Calculated properties

Crystal & Space group & Functional & Remark & Energy relative to the pyrite phase [meV per atom] \\
\hline
rhombohedral tin ditelluride & R-3m & LDA & doubtful: it includes the strain energy of another functional's geometry & -38.34 \\
orthorhombic nickel diselenide & Pbca & OFR2 & doubtful: it includes the strain energy of another functional's geometry & 1.42 \\
trigonal ruthenium disulphide & P-3m1 & LDA & doubtful: it includes the strain energy of another functional's geometry & 467.9 \\